First-principles data

- C on Si's site with added F near the interface of nitrided SiO2 on the polar faces of 4H-SiC, 3.2 Å deep on the 4H-SiC side of interface 1, nitrided SiO2/Si-face 4H-SiC(0001): TASK (remark: one site in one model; the passivant doesn't stay bonded at the defect; the same calculation in HSE06 missed its lab check) Fermi level above the 4H-SiC VBM at which charge states +1 and 0 have equal formation energy 0.54 eV